DFT results

| Formula | System | Functional | Remark | Result |
|---|---|---|---|---|
| surface reaction Mo(HCl)(NH)Cl₂(ads) → Mo(NH)Cl₂(ads) + HCl(ads) on Mo/N-terminated β-Mo₂N(001) | - | harmonic transition-state theory on optB88-vdW//rev-vdW-DF2 | the same calculation in rev-vdW-DF2 missed its lab check on barriers | log10 of the rate constant of the forward reaction in s⁻¹ at 200 °C 11.6; log10 of the rate constant of the forward reaction in s⁻¹ at 300 °C 12.0; log10 of the rate constant of the forward reaction in s⁻¹ at 400 °C 12.3; log10 of the site-normalized backward rate constant in s⁻¹ at unit coverages, 300 °C 9.7 |
| CH₃CH(a) → CH₃(a) + CH(a) at the Al-terminated RuAl(100) surface | - | harmonic transition-state theory on rev-vdW-DF2 | this method missed its lab check on barriers | log10 of the rate constant of the forward reaction in s⁻¹ at 200 °C -2.2; log10 of the rate constant of the forward reaction in s⁻¹ at 300 °C 0.5; log10 of the rate constant of the forward reaction in s⁻¹ at 400 °C 2.4; log10 of the site-normalized backward rate constant in s⁻¹ at unit coverages, 300 °C -0.4 |
| the reaction MoCp(CO)2(NO)* → MoCp(CO)2* + NO* on Mo(110) precovered with 11.4 H per nm² | 1.75 nm² cell | harmonic transition-state theory on RPBE//rev-vdW-DF2 | an adsorbed state may be short-lived; only an estimate, as no saddle converged; may be too fast, as any rise to the separated fragments isn't counted | log10 of the rate constant of the forward reaction in s⁻¹ at 200 °C 5.8; log10 of the rate constant of the forward reaction in s⁻¹ at 300 °C 7.1; log10 of the rate constant of the forward reaction in s⁻¹ at 400 °C 8.0 |
| Rh(CH₂CHCH₂)* → Rh* + CH₂CHCH₂* on the Rh(111) surface | - | harmonic transition-state theory on r2SCAN+rVV10//rev-vdW-DF2 | the same calculation in rev-vdW-DF2 missed its lab check on barriers; the slab's lower magnetic state isn't used | log10 of the rate constant of the forward reaction in s⁻¹ at 200 °C 9.0; log10 of the rate constant of the forward reaction in s⁻¹ at 300 °C 9.5; log10 of the rate constant of the forward reaction in s⁻¹ at 400 °C 9.8; log10 of the site-normalized backward rate constant in s⁻¹ at unit coverages, 300 °C 10.5 |
| the reaction AlH3I* + TiI3* → TiHI3* + AlH2I* on Al-terminated Al3Ti(110) | - | harmonic transition-state theory on optB88-vdW//rev-vdW-DF2 | the same calculation in rev-vdW-DF2 missed its lab check on barriers | log10 of the forward rate constant in site⁻¹ s⁻¹ at 200 °C and unit coverages 10.7; log10 of the forward rate constant in site⁻¹ s⁻¹ at 300 °C and unit coverages 11.1; log10 of the forward rate constant in site⁻¹ s⁻¹ at 400 °C and unit coverages 11.3; log10 of the site-normalized backward rate constant in s⁻¹ at unit coverages, 300 °C 8.3 |
| step with initial state cyclo[CCCH₂CH₂CH(O)CCHCH₂]* and final state CCHCH₂CCCH₂CH₂CHO* on Ir (211) | - | harmonic transition-state theory on optB88-vdW//rev-vdW-DF2 | the same calculation in rev-vdW-DF2 missed its lab check on barriers | log10 of the rate constant of the forward reaction in s⁻¹ at 200 °C 4.8; log10 of the rate constant of the forward reaction in s⁻¹ at 300 °C 6.4; log10 of the rate constant of the forward reaction in s⁻¹ at 400 °C 7.5; log10 of the reverse rate constant in s⁻¹ at 300 °C 0.0 |
| N(CH₃)₃* + O* → CH₃N(CH₂)CH₃* + OH* on W(110) | - | harmonic transition-state theory on optB88-vdW//rev-vdW-DF2 | the same calculation in rev-vdW-DF2 missed its lab check on barriers | log10 of the forward rate constant in site⁻¹ s⁻¹ at 200 °C and unit coverages -2.1; log10 of the forward rate constant in site⁻¹ s⁻¹ at 300 °C and unit coverages 0.4; log10 of the forward rate constant in site⁻¹ s⁻¹ at 400 °C and unit coverages 2.2; log10 of the site-normalized backward rate constant in s⁻¹ at unit coverages, 300 °C 5.2 |
| reaction Ru(cymene)(chd)* + O* → Ru(cyclo[C(CH(CH2)(CH3))CHCHC(CH3)CHCH])(chd)* + OH* on Ru(10-15) precovered with 5.9 O per nm² | 1.69 nm² cell, chd: 1,3-cyclohexadiene, cymene: p-cymene | harmonic transition-state theory on r2SCAN+rVV10//rev-vdW-DF2 | the same calculation in rev-vdW-DF2 missed its lab check on clean surfaces' barriers; the layer rearranges into a higher form than its reference, and a lower one may exist; an adsorbed state may be short-lived; it may split as it lands; the search may have missed a lower arrangement of the layer; may be too fast, as any rise to the separated fragments isn't counted | log10 of the forward rate constant in site⁻¹ s⁻¹ at 200 °C and unit coverages 1.7; log10 of the forward rate constant in site⁻¹ s⁻¹ at 300 °C and unit coverages 3.5; log10 of the forward rate constant in site⁻¹ s⁻¹ at 400 °C and unit coverages 4.8 |
| AlH(N(CH₃)₃)* → Al(N(CH₃)₃)* + H* on the Al/Co-terminated CoAl(110) surface | - | harmonic transition-state theory on rev-vdW-DF2 | this method missed its lab check on barriers | log10 of the rate constant of the forward reaction in s⁻¹ at 200 °C 13.0; log10 of the rate constant of the forward reaction in s⁻¹ at 300 °C 13.1; log10 of the rate constant of the forward reaction in s⁻¹ at 400 °C 13.1; log10 of the site-normalized backward rate constant in s⁻¹ at unit coverages, 300 °C 10.7 |
| TaBr₅* + AlH₃* → AlH₃Br* + TaBr₄* on Al₃Ta(110) (Al termination) | - | harmonic transition-state theory on RPBE//rev-vdW-DF2 | - | log10 of the forward rate constant in site⁻¹ s⁻¹ at 200 °C and unit coverages 1.3; log10 of the forward rate constant in site⁻¹ s⁻¹ at 300 °C and unit coverages 3.4; log10 of the forward rate constant in site⁻¹ s⁻¹ at 400 °C and unit coverages 4.8; log10 of the site-normalized backward rate constant in s⁻¹ at unit coverages, 300 °C -5.9 |
| CH₃NC(CH₃)NC* dissociation into CH₃CNCH₃* and CN* on the Al/Ni-terminated NiAl(110) surface | - | harmonic transition-state theory on r2SCAN+rVV10//rev-vdW-DF2 | the same calculation in rev-vdW-DF2 missed its lab check on barriers | log10 of the rate constant of the forward reaction in s⁻¹ at 200 °C 6.6; log10 of the rate constant of the forward reaction in s⁻¹ at 300 °C 7.6; log10 of the rate constant of the forward reaction in s⁻¹ at 400 °C 8.3; log10 of the site-normalized backward rate constant in s⁻¹ at unit coverages, 300 °C 5.2 |
| *CH₃CH₂CH₂CH₃ → *CH₃CH₂CH₂CH₂ + *H over Ni(111) | - | harmonic transition-state theory on RPBE//rev-vdW-DF2 | the reactant is unbound in this method, so this means little | log10 of the rate constant of the forward reaction in s⁻¹ at 200 °C 2.4; log10 of the rate constant of the forward reaction in s⁻¹ at 300 °C 4.0; log10 of the rate constant of the forward reaction in s⁻¹ at 400 °C 5.2 |